DFT results

[r²SCAN] 4H-SiC(0001) with a MoIr overlayer: interface energy = 1.62 J/m²
[r²SCAN] SiGe(110) with a Pb overlayer: interface energy = 0.73 J/m²
[r²SCAN] diamond(110) with an Au overlayer: interface energy = 5.01 J/m²
[r²SCAN] ZrGe2 on CdZnTe2(110): interface energy = 0.52 J/m²